Formula & Space group & System & Functional & Remark & Result & lab value \\
\hline
CdZn4O5 & I-4 & - & SCAN & - & median energy of the optical transitions 5.745 eV & - \\
rhombohedral PdNi₂Si₄(112̄0) & R3̄m, #166 & 9.1 Å film & N12 & doubtful: it includes the strain energy of another functional's geometry & surface energy 1.55 J/m² & - \\
HgS & Pmn21 & - & HSE & - & calculated smallest direct gap 1.434 eV; median energy of the optical transitions 4.625 eV & HgS (cinnabar (alpha), P3121): band gap 2.1 eV (direct) \\
rock-salt GaTe & Fm-3m & (110) surface, 10.2 Å film & HSE12s & - & calculated band gap 0.00 eV & bulk GaTe (layered, C2/m): band gap 1.8 eV (0 K) \\
tetragonal Zr₂AuAg & I4/mmm, #139 & - & GGA-PBEsol & without LO-TO splitting & highest zone-center phonon frequency 211 cm⁻¹ & - \\
hexagonal ZrWN₂ & P6̄m2, #187 & O incorporated on the N sublattice (O_N) (next to 2 W and 3 Zr), 1 in 16 & optB88-vdW & - & density of states within about 0.4 eV of the Fermi level 0.396 states/eV per atom & - \\
monoclinic CsAuZnTe₂ & C2/m, #12 & Hg incorporated on the Zn sublattice (Hg_Zn), 1 in 6 & SevenNet-0 (machine-learned potential) & - & substitution energy 0.57 eV & - \\
orthorhombic Ag₇Cu(100) & Cmmm, #65 & 11.7 Å film & optPBE-vdW & - & work function 4.43 eV & - \\
CsLiPbSe2 & - & (001) film, about 10 Å thick (on the ordered crystal's own axes) & HSE & - & calculated band gap 2.16 eV & - \\
tetragonal YPd₃Au₄(100) & I4/mmm, #139 & 8.1 Å film & HSE12 & - & calculated band gap 0.00 eV & - \\
tetragonal AgSn₂ & I4/mmm, #139 & neutral Sn-on-Ag antisite (Sn_Ag), 27-atom cell, Ag-rich & GGA-PBEsol & - & formation energy 0.33 eV & - \\
LiTiSi2O6 & C2/c & - & OFR2 & - & largest spin moment on one atom 0.845 μB & - \\
Ta4Pt & I4/m & (100) surface, 3.5 Å film & HSE & - & work function 3.68 eV & - \\
2H-LiTaS2 & P63/mmc & Na substituting for Li, 1 in 8 & r²SCAN & - & calculated widest gap near the Fermi level 0.862 eV; calculated gap between filled and empty levels 0.862 eV & - \\
Ba3CaRu2O9 & P63/mmc & Cl substituting for O (next to 1 Ru), 1 in 18 & TASK & not the ground state; doubtful: the moment doesn't fit the electron count, so bands are partly filled on this k-mesh & net spin moment of the cell 7.333 μB; largest spin moment on one atom 1.532 μB & - \\
Zn6SSe2Te3 & Cm & - & HSE & - & calculated widest gap near the Fermi level 1.379 eV; calculated gap between filled and empty levels 1.379 eV & - \\
trigonal RaCa₂As₂(112̄0) & P3̄m1, #164 & 9.7 Å film & GGA-PBEsol & - & surface energy 0.69 J/m² & - \\
La4SbSe3 & I4/mmm & Pb substituting for Sb, 1 in 5 & HSE & - & density of states within about 0.4 eV of the Fermi level 0.420 states/eV per atom & - \\
HfTa2AlC2 & P63/mmc & - & LDA & - & density of states within about 0.4 eV of the Fermi level 0.279 states/eV per atom & - \\
Ba2Sr2Sb2O & I4/mmm & - & HSE & - & calculated widest gap near the Fermi level 1.136 eV; calculated gap between filled and empty levels 1.136 eV & - \\
trigonal Pb₂SnS₂Te(101̄0) & P3̄m1, #164 & 11.1 Å film & r²SCAN & doubtful: the cell's symmetry or starting geometry may have kept it from a lower structure & surface energy 0.26 J/m² & - \\
tetragonal Sc₄PS₄ & I4/m, #87 & neutral Sc monovacancy (V_Sc), 36-atom cell, from the pure elements & HSE & doubtful: it includes the strain energy of another functional's geometry & formation energy 3.21 eV & - \\
monoclinic Na₂Tl₃Br₅ & C2/m, #12 & - & GGA-PBEsol & without LO-TO splitting & highest zone-center phonon frequency 150 cm⁻¹ & - \\
trigonal SnPtS₃Te & P3m1, #156 & neutral Te monovacancy (V_Te), 24-atom cell & HSE & - & density of states within about 0.4 eV of the Fermi level 0.216 states/eV per atom & - \\